Compound  Case  Functional  Remark  O K-edge XAS peak cross-section (1st of 4 peaks) [Mb]  X-ray absorption cross-section σ at the 2nd of 4 O K-edge peaks [Mb]  O K-edge NEXAFS cross section at the 3rd of 4 maxima [Mb]  O K-edge absorption cross section at the 4th of 4 peaks [Mb]
glassy InGaZnO4  O atom (neighbours Ga at 1.86 Å (which has 5 O), Zn at 1.93 Å (4 O), Zn at 1.98 Å (5 O)), sample 6, generated by quenching, no defect introduced, smeared by 1 eV, energy axis anchored to the peak position measured for ZnO  LAK with a full core hole on r2SCAN geometries  not checked against measurements; a learned potential made the glass  1.15  0.72  0.83  0.39